Formula, Symmetry, Theory, Result
Rb2W2O3(O2)4·3H2O, "P-1, No. 2", r2SCAN, shear modulus μ 10.2 GPa; Young's modulus E 26.8 GPa; Poisson ratio 0.32; density 4.34 g/cm^3; bulk modulus 24.2 GPa; universal anisotropy index A^U 1.0
Na2ZnS2, "Ibam, No. 72", r2SCAN, incompressibility 36 GPa
MgZr5Zn3, "P6_3/mcm, No. 193", r2SCAN, 4d orbital population per Zr atom (occupied states) 3.4; DOS-weighted average of E − EF over occupied Zr 4d states -1.39 eV; 3d orbital population per Zn atom (occupied states) 9.9; DOS-weighted average of E − EF over occupied Zn 3d states -6.99 eV
Cs3Cd2InBr8, "P-3m1, No. 164", HSE06, theoretical lowest direct bandgap 3.23 eV; theoretical Eg (with SOC) 2.72 eV
AgGa2S4, "P-42m, No. 111", r2SCAN, resistivity–mean free path product along the worst axis 84.1 ×10⁻¹⁶ Ω m²; current spin polarization -23 %
FrIn4Br5, "C2/m, No. 12", r2SCAN+rVV10, mean Bader effective charge QB of Fr 0.84 e; mean Bader effective charge QB of In 0.71 e; mean Bader effective charge QB of Br -0.74 e
YNi4Au3O12, "Im-3, No. 204", r2SCAN+U, m(Ni) 1.22 μB; m(Au) -0.04 μB; m(O) -0.08 μB
C15H13Cl3EuN3O, "P-1, No. 2", r2SCAN+rVV10, me* at 2° from b 31 mₑ
Sc2Hf3TiN6, "C2/m, No. 12", r2SCAN, resistivity–mean free path product along the worst axis 16.0 ×10⁻¹⁶ Ω m²
Tl2SrPbO6, "R3, No. 146", r2SCAN, conduction-band density-of-states effective mass 0.19 mₑ; NC (300 K) 2.1e+18 cm^-3; energy difference between the first and second conduction bands 3.68 eV; hole effective mass 7.8 mₑ; hole density-of-states effective mass 18 mₑ; Nv at 300 K 1.9e+21 cm^-3
RbSr2NpO6, "P2_1/c, No. 14", HSE06, theoretical lowest direct bandgap 3.22 eV; theoretical Eg (with SOC) 2.80 eV; theoretical Eg^dir (with SOC) 2.82 eV
WMo2Te2Se4, P3m1, r2SCAN+rVV10, average volume per atom 23 Å3/atom